Computed values

Task: estimate the DFT (r2SCAN) result for BaPd8P [Fm-3m].
Answer: E_f -0.28 eV/atom

Q: What does optB86b-vdW give for TlBiS2 [R3m]?
A: The E_f is -0.46 eV/atom.

Q: What does DFT (r2SCAN) give for monoclinic hafnium molybdate [C2/c]?
A: The E_f is -2.55 eV/atom.

Q: What does DFT (r2SCAN) give for BiIn3O6 [R3]?
A: The E_f is -1.65 eV/atom.